Simulation summary

AgMgAuSiTe4 [I-4], (102) surface / r2SCAN+rVV10 / surface energy: 0.37 J/m2
Nd2NiRh3Ge4(103) surface [P-4m2], no spin / r2SCAN meta-GGA / surface energy: 1.25 J/m2
Bi3S4Cl [P21/m], (100) surface / r2SCAN meta-GGA / surface energy: 0.13 J/m2
ThNb3O6(10-10) surface [P6_322] / r2SCAN meta-GGA / surface energy: 1.41 J/m2